Task: estimate the GGA-PBE result for neutral V_{Si} in A15 Mo₃Si in Pm3̄n (32-atom cell, Si-rich).
Answer: formation energy E_f 3.4 eV

Q: What does PET-MAD-S 1.6 (machine-learned potential) give for neutral V_{S} in HfSnS₂Se₂ in P2/m (under +0.5% of biaxial strain in the (100) plane, 24-atom cell, from the pure elements) (remark: doubtful: it includes the strain energy of another functional's geometry)?
A: The formation energy E_f is 2.3 eV.

Task: estimate the GGA-PBEsol result for neutral V_{Si} (site 5 of 7) in Si₇Ge in Cm (32-atom cell, Ge-rich) (remark: doubtful: the cell, or its vacuum, may be too small for this result).
Answer: formation energy E_f 2.9 eV

Q: What does PBE+D3(BJ) give for neutral V_{Mo} in MoNbS₂Se₂ in P3m1 (24-atom cell, from the pure elements)?
A: The formation energy E_f is 5.5 eV.

Q: What does PW91 give for neutral V_{Mg} in C15 MgZn₂ in Fd3̄m (24-atom cell, Mg-rich) (remark: doubtful: it includes the strain energy of another functional's geometry)?
A: The formation energy E_f is 0.9 eV.

Task: estimate the GGA-PBE result for neutral V_{In} in InGaCuO₄ in R3m (28-atom cell, from the pure elements).
Answer: formation energy E_f 5.3 eV

Q: What does GGA-PBEsol give for neutral V_{Nb} (next to 12 Co and 4 Nb) in TiNb₃Co₈ in P4̄m2 (24-atom cell, from the pure elements)?
A: The formation energy E_f is 2.4 eV.

Q: What does GGA-PBEsol give for neutral Ge_{Sn} (site 2 of 2) in SnGe₂ in P3m1 (24-atom cell, Ge-rich) (remark: doubtful: it includes the strain energy of another functional's geometry)?
A: The formation energy E_f is 0.2 eV.

Q: What does PET-OMAD-S (machine-learned potential) give for a neutral N interstitial in Hf2S in P63/mmc (24-atom cell, Hf-rich)?
A: The formation energy E_f is -3.9 eV.

Task: estimate the r²SCAN result for neutral V_{Nb} in WC-type NbN in P6̄m2 (36-atom cell, Nb-rich).
Answer: formation energy E_f 3.8 eV

Q: What does PET-OMAD-S (machine-learned potential) give for neutral V_{Br} in Ag₂ClBr in R3̄m (under -1.5% of biaxial strain in the (0001) plane ({111} on the underlying cubic axes), 28-atom cell, from the pure elements)?
A: The formation energy E_f is 2.3 eV.

Q: What does GGA-PBE give for neutral V_{Ge} in Cu₂FeGeS₄ in I4̄2m (32-atom cell, from the pure elements) (remark: not the ground state)?
A: The formation energy E_f is 1.7 eV.

Task: estimate the rVV10 result for neutral As_{In} (next to 1 As and 5 Br) in a sheet of Bi₂In₂As₃Br₃ (20-atom cell, from the pure elements).
Answer: formation energy E_f 1.3 eV

Q: What does PET-OMat-S+D3(BJ) (machine-learned potential) give for a neutral Se-on-W antisite (site 1 of 4) in W4SSe7 in P3m1 (36-atom cell, from the pure elements)?
A: The formation energy E_f is 4.6 eV.

Task: estimate the SevenNet-l3i5 (machine-learned potential) result for neutral V_{Si} in SiC in I4/mmm (under +2% of biaxial strain in the (001) plane, 32-atom cell, Si-rich).
Answer: formation energy E_f 1.2 eV

Q: What does GGA-PBEsol give for neutral V_{Ga} (site 1 of 2) in AlGaN₂ in P3m1 (32-atom cell, from the pure elements)?
A: The formation energy E_f is 7.5 eV.